interfacial O vacancy in the SiO₂/Si(001) model 3, layer: amorphous SiO₂, distance from interface 1: 5.6 Å, bonded atoms: 2 Si; HSE06 (remark: one site in one model; one charge is only metastable; this method missed its lab check); E(+2/0) − E_V, with E_V of Si: -0.80 eV; separation of the Si conduction-band bottom from the +2/0 charge-state transition level, E_CBM − ε: 1.93 eV; ε(+2/0) − E_VBM, a-SiO₂: 2.97 eV; (+2/0) charge transition level below the CBM of amorphous SiO₂: 4.50 eV